## surface obtained by adding 4.7 F atoms per nm² to bare W(110), recoil ejection of WF from the surface, kick along the outward normal to the group WF as a whole with ligands that it shared with its neighbours, which has 10 W-W, 1 W-F and 1 F-W bonds to the surface and whose W lies 1.52 Å below the highest atom, 0.85 nm² cell at 0 K
r²SCAN molecular dynamics results
remark: this method missed its lab check on differences between elements' cohesive energies; it passes close to another atom; the threshold for a recoil of one of its atoms alone could be quite different
threshold recoil energy: 11.4 eV
ratio of the threshold recoil energy to the frozen-atom removal energy: 1.16

## gas-phase reaction of the precursor Rh(C2H4)2(acac) with the co-reactant SiH2Cl2, giving Rh(SiH2Cl)(C2H4)2(acac)Cl by oxidative addition, acac: acetylacetonate
r²SCAN-D4//ωB97X-D3(BJ) results
remark: the same calculation in ωB97M-V missed its lab check on transition metals' reaction enthalpies
reaction enthalpy at 298 K: 17.7 kJ/mol

## hydrolysis of the Ge-Ge bond in GeH2(GeH3)-GeH3 (a cluster model of germanium) in aqueous solution, 6 further explicit waters, in pure water, direct path with no adduct
B3LYP-D4/C-PCM results
remark: this method missed its lab check; rough, as its top isn't a saddle; ωB97M-V's barriers for Ge and SiGe are far above those from measured etch rates
Gibbs energy rise at 25 °C (between the two points that set ωB97M-V's barrier): 167.9 kJ/mol

## Si(100)-(2×1) with one OH and one H coadsorbed on each dimer in a non-alternating arrangement along the row, Sn atom (in Cl3Sn; bonded to 3 Cl, and to Si of the surface) of reacted SnCl4 (split into Cl3Sn (on Si) and Cl (on Si)), coverage 0.85 per nm²
r²SCAN on r²SCAN+rVV10 geometries results
remark: the surface is metastable, as it has a lower form; other products may be lower
Bader charge of Sn (ground state): 1.43 e

## amorphous InGaZnO4 loaded with 3.4 nm⁻² HCl, starting from the bare surface, recoil ejection of Cl from the surface, kick along the outward normal to the Cl atom, which has 1 Cl-In bond to the surface and lies 0.01 Å below the highest atom, 1.16 nm² cell at 0 K
r²SCAN molecular dynamics results
remark: not checked against measurements; the fragment may still share charge with the slab where its flight was stopped; a learned potential made the glass
threshold recoil energy: 4.70 eV
ratio of the threshold recoil energy to the frozen-atom removal energy: 1.16

## zinc-blende InP, Be substitutional on In complexed with a P vacancy, charge 0
r2SCAN results
remark: the vacancy's electrons may be shared out unevenly
Bader charge of P (mean over 3 atoms 2.8 Å from the defect's centre): -1.15 e
Bader charge of In (mean over 2 atoms 3.1 Å from the defect's centre): 0.57 e
Bader charge of In (one atom 3.6 Å from the defect's centre): 0.73 e
Bader charge of In (mean over 2 atoms 4.1 Å from the defect's centre): 0.82 e
Bader charge of P (mean over 2 atoms 4.2 Å from the defect's centre): -0.81 e
Bader charge of P (mean over 4 atoms 4.4 Å from the defect's centre): -0.81 e

## Pmc21 MgZnO2 doped with 2.6×10^21 cm^-3 Al on Zn sites (12.5% substitution), ordered alloy, periodic array of neutral dopants, at the undoped r2SCAN lattice, no spin-orbit coupling
r2SCAN results
remark: the same calculation in HSE06 missed its lab check
rise of the absorption edge (undoped host with as many electrons in rigid bands): 1.588 eV
optical effective mass (undoped host with as many electrons in rigid bands): 0.601 m_e
unscreened plasma energy (undoped host with as many electrons in rigid bands): 2.46 eV

## diamond-cubic Ge, substitutional N complexed with substitutional Si, at the measured lattice, charge -1, Cs symmetry
r2SCAN results
bond length N-Si (at the defect, 64-site cell, one k-point): 1.772 Å
net spin moment: 0 μB

## ordered Hf0.5Zr0.5O2 (Pc), C substitutional on O complexed with a N substitutional on O, polar orthorhombic phase, Hf and Zr in alternate (001) planes, charge 0, spin 1/2, on the O site with 2 Hf and 2 Zr at a mean 2.19 Å and the O site with 2 Hf and 2 Zr at a mean 2.19 Å, about C1 symmetry, nucleus: Zr with 6 O at 2.01 to 2.77 Å, 1 N at 2.17 Å and 1 C at 2.20 Å, 2.2 Å from the atom with the most spin
PBEsol on HSE06 geometries results
quadrupole coupling eQVzz/h of ⁹¹Zr: 63.5 MHz
net spin on the atom (in its Voronoi cell): 0.011 electrons

## interstitial hydrogen near the interface between amorphous La2O3 and the underlying amorphous HfO2, 5.2 Å into the amorphous HfO2 from interface 1, bonded to 1 O at charge +1, bonded to 3 Hf at charge -1
r2SCAN results
remark: one site in one model; the H stays a proton, with its electrons on the stack's own atoms; the same calculation in HSE06 missed its lab check
effective correlation energy U (charge 0): -3.42 eV

## W at the metal/ceramic-type coincidence boundary joining Cu(111) to the Si-terminated (111) face of 3C-SiC, one solute atom per 0.72 nm², matched at 13:9 surface cells, rotated by 13.9°, SiC strained by -1.4% and -1.4%
r2SCAN results
remark: this method missed its lab check; an idealized interface, with no sites tried inside the SiC; the conductor would break within itself first
Rice-Wang change in the work of separation per solute atom (negative if embrittling) (solute on the Cu fracture surface): 0.97 eV
change in the work of separation per area (solute on the Cu fracture surface): 0.22 J/m²

## amorphous oxide of Ga and Zn in the atomic ratio 1:5, Zn atom (bonded to 4 O; 3.02 Å from the defect) at an O vacancy with one H 2.3 Å away (charge -1; as H on metal; the missing O was bonded to 1 Ga and 3 Zn; the metals nearest to the vacant site are Zn at 1.3 Å, Ga at 1.5 Å, Zn at 2.0 Å, Zn at 2.4 Å and Zn at 3.5 Å)
HSE06 on r²SCAN geometries results
remark: such values missed their lab check; a learned potential made the glass; metals trap two of the electrons, and in HSE06 such forms are almost never as stable as charge +1
quadrupole coupling C_Q of ⁶⁷Zn: 11.3 MHz

## dissociation of adsorbed Si3H8 into adsorbed SiH3SiH2 and SiH3 on Si/Ti-terminated C54-TiSi2(131) (axis setting a < b < c)
rev-vdW-DF2 results
remark: not checked against measurements; an adsorbate has partly split
reaction energy (each species adsorbed separately): -1.36 eV

## β2(2×4) GaAs (001) slab with an otherwise bare surface, reaction Al(CH3)2* → AlCH3* + CH3* (decomposition of an adsorbed fragment; the group's CH3 moves to a surface Ga atom that is two bonds from its site, and its Al atom bonds to a surface As atom that is bonded to its site) at a threefold atom at the trench's edge and the dimer atom that it bears (Ga-CH3 and As-Al(CH3)2), 2.55 nm² cell
transition-state theory on ωB97M-V//r²SCAN+rVV10 results
remark: r2SCAN+rVV10 missed its lab check on barriers; the surface rearranged as it relaxed
log10 of the rate constant of crossing the barrier in s⁻¹ (400 °C): 4.0
log10 of the rate constant of crossing the barrier in s⁻¹ (550 °C): 5.5
log10 of the rate constant of crossing the barrier in s⁻¹ (700 °C): 6.6

## bare Rh(111), Cl atom (bonded to Mo, and to Rh of the surface; one of 2 alike) of intact adsorbed MoOCl4, coverage 1.01 per nm²
PBEsol ΔSCF on r²SCAN+rVV10 geometries results
remark: its lab check passed, but had no case like this; at best metastable, as a reacted form is lower
core-level Cl 2p3/2 binding energy (from the Fermi level, calibrated to one measured line): 198.39 eV

## the reaction Al(CH3CH(CH2)CH3)(CH2CHCH2)* → Al(CH3CH(CH2)CH3)* + CH2CHCH2* on Al-terminated NiAl(100)
harmonic transition-state theory on RPBE//rev-vdW-DF2 results
log10 of the forward rate constant in s⁻¹ (200 °C): 8.2
log10 of the forward rate constant in s⁻¹ (300 °C): 9.1
log10 of the forward rate constant in s⁻¹ (400 °C): 9.7
log10 of the backward rate constant in s⁻¹ (300 °C, per site at unit coverages): 0.6

## stibnite Sb2S3 (Pnma), Ba on Sb's site, on the 4c site with 6 S neighbours at a mean 2.84 Å
r²SCAN+rVV10 with HSE06 band edges results
remark: this method missed its lab check
highest stable charge: 1 e
lowest stable charge: -1 e

## the transition state of the gas-phase protolysis TaI5 + (CH3)2NNH2 → Ta(CH3N(CH3)NH)I4 + HI, singlet path, step 1 of 2
ωB97X-D3(BJ) results
magnitude of the imaginary frequency: 65 cm-1
total Hirshfeld charge on the first reactant's atoms: -0.40 e

## 2H-AlN, Ca substitutional on Al complexed with a Mg substitutional on Al, charge 0, spin 1, about Cs symmetry, nucleus: Al with 4 N at 1.87 to 1.88 Å, 4.86 Å from the atom with the most spin, mean of 2 alike
DD-PBE0 on HSE06 geometries results
remark: the ground state is unsure
quadrupole coupling eQVzz/h of ²⁷Al: 4.28 MHz
net spin on the atom (in its Voronoi cell): -0.002 electrons

## HCOOH* → HCO* + OH* on Ru(0001) precovered with 11.8 F atoms/nm², 1.02 nm² cell
optB88-vdW//rev-vdW-DF2 results
remark: the same calculation in rev-vdW-DF2 missed its lab check on clean surfaces' barriers; the barrier may be too high, as the path starts above the reactants' lowest state
activation barrier from the adsorbed reactant: 2.12 eV
reverse activation barrier from the separately adsorbed products: 0.43 eV
energy of the transition state relative to the gas-phase reactant: 0.70 eV
energy of the transition state less that on the clean surface, both relative to the gas: 1.31 eV

## reaction Mo(C6H6)* → Mo* + C6H6* on Mo/Si-terminated tetragonal MoSi2(110)
harmonic transition-state theory on r²SCAN+rVV10//rev-vdW-DF2 results
remark: the same calculation in rev-vdW-DF2 missed its lab check on barriers
log10 of the forward rate constant in s⁻¹ (200 °C): -9.4
log10 of the forward rate constant in s⁻¹ (300 °C): -5.3
log10 of the forward rate constant in s⁻¹ (400 °C): -2.5
log10 of the backward rate constant in s⁻¹ (300 °C, per site at unit coverages): 10.7

## HF-mediated Zr–O bond scission in the ZrO2 model cluster Zr(OH)F2-OZr(OH)3 in water, 3 further explicit waters, etchant at 1 mol/L, a path on which the metal first binds the new group
r²SCAN-D4/SMD//B3LYP-D4 results
remark: this method missed its lab check; the metal has fewer neighbors than in many solids, so may react far more easily than its film; the metal may hold too few waters; ωB97M-V's barriers on metals are below measured ones; forms with a further bridge, which can be much lower, were left out
Gibbs energy barrier at 25 °C (largest rise from the reactants or any minimum reached first): 50.7 kJ/mol
log10 of the Eyring rate per bond in s⁻¹ (25 °C, 1 mol/L of etchant): 3.9

## (01-12) InF3 surface, ligand transfer F* + SiHCl(CH3)2 → H* + SiFCl(CH3)2, which hands H to a top In atom (originally bonded to 6 F), 1.17 nm² cell
rev-vdW-DF2//r²SCAN+rVV10 results
remark: not checked against measurements
adsorption energy before reaction (negative if bound): -0.36 eV

## m-HfO2, F substitutional on O complexed with a Sc substitutional on Hf, charge 0, on the O site with 3 Hf at 2.04 to 2.14 Å
r2SCAN results
remark: such values missed their lab check, which had only other elements; the frozen core may make Hf's shifts 10 to 20% too large
initial-state Hf 4f binding-energy shift from the perfect crystal (one atom 2.8 Å from the defect's centre): 0.20 eV
initial-state Hf 4f binding-energy shift from the perfect crystal (one atom 3.1 Å from the defect's centre): 0.26 eV